amorphous SiO2 with 4.1 OH per nm², reaction O-[C3H9Si]* + Ru(EtCp)(dmpd) → O-Ru(EtCp)* + [C3H9Si]dmpd (Ru(EtCp)(dmpd) = (2,4-dimethylpentadienyl)(ethylcyclopentadienyl)ruthenium) at a full inhibitor layer of (dimethylamino)trimethylsilane (bound by SiMe3(NMe2) + H* → SiC3H9* + C2H7N; 2.8 per nm²), less one molecule per cell,, 1.45 nm² cell by rev-vdW-DF2//r²SCAN+rVV10 (remark: not checked against measurements; one patch of a glass that a learned potential made; the separated products may be too high; the slab has a lower form) => ΔE, separated reactants → separated products 2.93 eV
amorphous Al₂O₃ with 7.2 OH/nm², reaction O-H* + RuCpEt(CO)2 → O-Ru(C5H5)(CO)2* + C2H6 (RuCpEt(CO)2 = dicarbonyl(cyclopentadienyl)(ethyl)ruthenium), lateral cell area 1.11 nm², under 10 Pa of gas by transition-state theory on optB88-vdW//r²SCAN+rVV10 (remark: r2SCAN+rVV10 missed its lab check on sticking probabilities; includes a surface proton's move; one patch of a glass that a learned potential made; the saddle may be that of another motion; the slab has a lower form; with estimated vibrations) => base-10 logarithm of the unimolecular rate constant from the adsorbed state in s⁻¹ at 250 °C -2.4
anatase TiO2 in I41/amd, C on Ti's site, in the growth that favours it most, with chemical potentials relative to the elements of -1.89 eV for C and -7.8 eV for Ti by r²SCAN with HSE06 band edges (remark: not checked against measurements) => E_f(q = +4, E_F = E_VBM) -2.58 eV, E_f(q = +3, E_F = E_VBM) -1.83 eV, E_f(q = +1, E_F = E_VBM) 1.07 eV, E_f(q = 0, E_F = E_VBM) 1.92 eV, defect formation energy at mid-gap 1.92 eV
amorphous InGaZnO4 with 6.9 OH per nm², reaction MoO2Cl2 → MoO2Cl* + Cl*, 1.16 nm² cell, gas at 10 Pa by transition-state theory on rev-vdW-DF2//r²SCAN+rVV10 (remark: this method missed its lab check on sticking probabilities; no saddle was found; one patch of a glass that a learned potential made; the adsorbed molecule has a nearly broken bond; the slab has a lower form) => log10 of the site-normalized forward reaction rate in s⁻¹ at 250 °C, treating the reaction as irreversible 4.2
β-silicon nitride, B on the N site (B_N), N 2c site on the threefold axis, neutral charge state, B relaxed off-site, defect concentration 1 × 10²⁰ cm⁻³ by r²SCAN + T-matrix and Boltzmann transport (remark: this method missed its lab check; this method makes the pure crystal's conductivity far too high) => mean phonon scattering rate at 2 THz due solely to defect-induced IFC changes 0.36 ns⁻¹, mean phonon scattering rate at 3 THz due solely to defect-induced IFC changes 5.0 ns⁻¹, mean phonon scattering rate at 4 THz due solely to defect-induced IFC changes 5.2 ns⁻¹, mean phonon scattering rate at 6 THz due solely to defect-induced IFC changes 110 ns⁻¹, mean phonon scattering rate at 8 THz due solely to defect-induced IFC changes 100 ns⁻¹, mean phonon scattering rate at 12 THz due solely to defect-induced IFC changes 91 ns⁻¹
monoclinic ordered Hf₀.₅Zr₀.₅O₂ in Pc, monoclinic, W on the Hf site (W_Hf), spin magnetic moments of 2 and 1 μB in charge states -2 and -3, respectively by r²SCAN (remark: one charge is never the lowest (negative U); such barriers missed their lab check, and real ones can be far lower) => electron capture barrier E_b (classical, CCD, initial charge state q = -2) 0.22 eV
gas-phase reaction InH2(OiPr) → InH + iPrOH by PBE0-D3(BJ) (remark: not checked against measurements) => reaction enthalpy ΔH_r at T = 298 K 38.7 kJ mol⁻¹, ΔS of reaction at T = 298 K and p = 1 bar 138 J/(mol K)
a-SiCN:H (39 at.% H, Si₃₆N₂₂C₂₈H₅₄), one Ar atom, static, min.-energy site, 1 cell, d(center–nearest atom) = 2.86 Å in pristine glass, min. contact d(Ar···H) = 2.88 Å by r²SCAN+rVV10 (remark: the glass is a bond-switching model) => ω_harm of the guest (highest mode, fixed host) 60 cm^-1, rigid-host harmonic frequency ω of guest mode 2 (in descending order of frequency) 20 cm^-1
a free-standing (100) film of 6 cation layers cut from polar orthorhombic (Pca21) HfO2, polar axis c, with 3 H2O taken up on each face per 25 Å² cell by r²SCAN+rVV10 (remark: this method missed its lab check) => γ_surf (mean of both faces, relative to the crystal and free H2O at 0 K) -0.57 J/m^2, binding energy per adsorbed H₂O relative to the pristine film (negative for favorable binding) -1.344 eV
clean Mo(110), reaction [C4H9S]* + MoOF4 → F* + [C4H9S]MoOF3* at a full inhibitor layer of butanethiol (bound by BuSH → C4H9S* + ½ H2; 5.9 per nm²), lateral cell area 1.54 nm², under 10 Pa of gas by transition-state theory on rev-vdW-DF2//r²SCAN+rVV10 (remark: not checked against measurements; from a constrained structure, not a true saddle; the adsorbed precursor is ionized, so this holds only at about one per cell; the top may be a constrained point on the way into the layer; with estimated vibrations) => base-10 logarithm of the unimolecular rate constant from the adsorbed state in s⁻¹ at 400 °C 0.9
the reactant complex of the gas-phase reaction Hf(CH3O)(MeCp)2(CH3) + SiH3OH → Hf(OSiH3)(MeCp)2(CH3) + CH3OH, singlet; second reactant: a molecular model of a lone silanol, in its smallest model; surface modeled: silica by r²SCAN-D4//ωB97X-D3(BJ) (remark: not checked against measurements) => enthalpy relative to the separated reactants at 298 K -37.1 kJ mol⁻¹
monoclinic (P21/c) HfO2 with Si on 6.25% of the cation sites, with the dopants filling adjacent cation planes in turn, normal to the polar phase's c axis, stress-free, Hf30Si2O64 cell by HSE06 on r²SCAN+rVV10 geometries (remark: not checked against measurements) => calculated energy band gap (counting any defect levels) 5.76 eV
isolated Rh⁰–In⁰ atom pair, lowest state found, positive when the dipole vector (− to +) points toward In by scalar-relativistic r²SCAN => dipole moment at a separation of 0.8 Å 0.68 D, dipole moment at a separation of 0.9 Å 0.05 D, dipole moment at a separation of 1 Å -1.43 D, dipole moment at a separation of 1.1 Å -0.89 D, dipole moment at a separation of 1.2 Å -0.50 D, dipole moment at a separation of 1.3 Å 0.14 D
hydroxylated wurtzite ZnO(0001) (5.6 bridging OH/nm²), reaction MoO2Cl2 → MoO2Cl* + Cl*, in-plane cell area 1.08 nm² by rev-vdW-DF2//r²SCAN+rVV10 (remark: not checked against measurements; other bonds change too; the polar slab has an unscreened field) => reaction energy with the products still adsorbed, referenced to the separated reactants -3.13 eV
the reaction Ru(C6H6)(chd)* → Ru(cyclo[CCHCHCHCHCH])(chd)* + H* on Ru(10-11), chd: 1,3-cyclohexadiene by r²SCAN+rVV10//rev-vdW-DF2 (remark: this method puts whole depositions too far uphill) => reaction energy at infinite separation of the adsorbed species -3.43 eV
polar orthorhombic (Pca21) Hf₀.₅Zr₀.₅O₂ with Sc on 6.25% of the cation sites and compensating vacancies on 1.56% of the O sites, (111)-oriented film at +2% biaxial strain, single Hf₁₅Zr₁₅Sc₂O₆₃ special quasirandom structure by r²SCAN+rVV10 (remark: not checked against measurements) => cell parameter a 5.284 Å, b-axis lattice parameter 5.077 Å, cell parameter c 5.112 Å